DFT results

crystal; case; functional; remark; A_iso(⁶⁹Ga) [MHz]; ⁶⁹Ga anisotropic hyperfine parameter b (A∥ = a + 2b) [MHz]
GaN (gallium nitride); nearest-neighbor Cd_Ga–Ca_Ga pair, charge -1, spin 1/2, about Cs symmetry, nucleus: Ga with 4 N at 1.94 to 1.96 Å, 3.34 Å from the atom with the most spin; HSE06 hybrid DFT; the isotropic part lacks core polarization; -7.41; 0.47